DFT results

[rev-vdW-DF2//r2SCAN+rVV10] amorphous HfO2 with 6.7 OH/nm², reaction MoCl5 → MoCl4* + Cl* at a full inhibitor layer of acetic acid (bound by AcOH + OH* → C2H3O2* + H2O; 6.7 per nm²), less one molecule per cell,, simulation cell cross-section 1.19 nm² (remark: not checked against measurements; a higher saddle may lie on the way; an unconfirmed saddle; one patch of a glass that a learned potential made): transition-state energy (relative to the separated reactants) = 2.35 eV, activation barrier (from the adsorbed state) = 3.55 eV, shift of the transition-state energy by the inhibitor (inhibited less uninhibited surface, each at its best site) = 4.51 eV
[r2SCAN+rVV10] bare W(110), reaction HfCpCl3 → Hf(C5H5)Cl2* + Cl* (HfCpCl3 = trichloro(cyclopentadienyl)hafnium) at a full inhibitor layer of acetylacetone (enol) (bound by Hacac → C5H7O2* + ½ H2; 2.7 per nm²), 1.48 nm² cell (remark: not checked against measurements; from a constrained structure, not a true saddle): transition-state energy (relative to the separated reactants) = 1.11 eV, activation barrier (from the adsorbed state) = 1.68 eV
[optB88-vdW//r2SCAN+rVV10] amorphous SiO2 with 4.1 OH/nm², reaction O-H* + Hf(MeCp)2Me(OMe) → O-Hf(MeCp)2Me* + MeOH (Hf(MeCp)2Me(OMe) = methoxo(methyl)bis(methylcyclopentadienyl)hafnium) at a full inhibitor layer of bis(dimethylamino)dimethylsilane (bound by SiMe2(NMe2)2 + H* → SiC4H12N* + C2H7N; 2.1 per nm²), simulation cell cross-section 1.45 nm² (remark: not checked against measurements; one patch of a glass that a learned potential made; the slab has a lower form): transition-state energy (relative to the separated reactants) = 0.31 eV, activation barrier (from the adsorbed state) = 1.59 eV, shift of the transition-state energy by the inhibitor (inhibited less uninhibited surface, each at its best site) = 1.47 eV, reaction energy (from the separated reactants to the adsorbed products) = 0.31 eV, reaction energy (from the separated reactants to the separated products) = 0.65 eV
[ωB97M-V//r2SCAN+rVV10] a-Si3N4 surface bearing 4.3 NH2 groups and 4.3 NH groups per nm², reaction N-H* + Ru(EtCp)2 → N-Ru(EtCp)* + EtCpH (Ru(EtCp)2 = bis(ethylcyclopentadienyl)ruthenium) at a full inhibitor layer of acetylacetone (enol) (bound by Hacac + NH2* → C5H7O2* + NH3; 3.4 per nm²), less one molecule per cell,, simulation cell cross-section 1.16 nm² (remark: not checked against measurements; its edge-sharing tetrahedra may be unusually reactive; one patch of a glass that a learned potential made; the slab has a lower form): transition-state energy (relative to the separated reactants) = 2.74 eV, activation barrier (from the adsorbed state) = 3.68 eV, shift of the transition-state energy by the inhibitor (inhibited less uninhibited surface, each at its best site) = 0.76 eV, reaction energy (from the separated reactants to the adsorbed products) = 1.89 eV, reaction energy (from the separated reactants to the separated products) = 2.54 eV
[rev-vdW-DF2//r2SCAN+rVV10] clean Ru(0001), reaction C5HF6O2* + H2 → Hhfac + H* at a full inhibitor layer of hexafluoroacetylacetone (enol) (bound by Hhfac → C5HO2F6* + ½ H2; 2.5 per nm²), simulation cell cross-section 1.57 nm² (remark: r2SCAN+rVV10 missed its lab check on layers' densities and losses): transition-state energy (relative to the separated reactants) = 0.25 eV, reaction energy (from the separated reactants to the adsorbed products) = -0.53 eV, reaction energy (from the separated reactants to the separated products) = 1.10 eV, desorption energy of the gaseous product = 1.63 eV
[rev-vdW-DF2//r2SCAN+rVV10] bare Cu(111), reaction SiH3(NiPr2) → C6H16NSi* + H* (by C-H scission; SiH3(NiPr2) = (diisopropylamino)silane) at a full inhibitor layer of aniline (bound by aniline → C6H6N* + ½ H2; 5.4 per nm²), 1.48 nm² cell (remark: not checked against measurements; a surface atom is drawn up, over an unknown barrier; from a constrained structure, not a true saddle): transition-state energy (relative to the separated reactants) = 2.91 eV, activation barrier (from the adsorbed state) = 3.31 eV, shift of the transition-state energy by the inhibitor (inhibited less uninhibited surface, each at its best site) = 2.57 eV
[optB88-vdW//r2SCAN+rVV10] amorphous Al2O3 with 7.2 OH per nm², reaction O-H* + WF6 → O-WF5* + HF at a full inhibitor layer of aniline (bound by aniline + OH* → C6H6N* + H2O; 4.5 per nm²), less one molecule per cell,, 1.11 nm² cell (remark: not checked against measurements; from a constrained structure, not a true saddle; one patch of a glass that a learned potential made; the slab has a lower form; the true top may be higher): transition-state energy (relative to the separated reactants) = 0.90 eV, activation barrier (from the adsorbed state) = 1.72 eV, shift of the transition-state energy by the inhibitor (inhibited less uninhibited surface, each at its best site) = 1.53 eV
[r2SCAN+rVV10] bare TiN(100), reaction TiCl4 → TiCl3* + Cl* at a full inhibitor layer of bis(dimethylamino)dimethylsilane (bound by SiMe2(NMe2)2 → SiC4H12N* + C2H6N*; 1.1 per nm²), less one molecule per cell,, 1.78 nm² cell (remark: not checked against measurements; its electronic state is in doubt): transition-state energy (relative to the separated reactants) = -3.33 eV, activation barrier (from the adsorbed state) = 1.18 eV, shift of the transition-state energy by the inhibitor (inhibited less uninhibited surface, each at its best site) = -0.20 eV, reaction energy (from the separated reactants to the adsorbed products) = -3.60 eV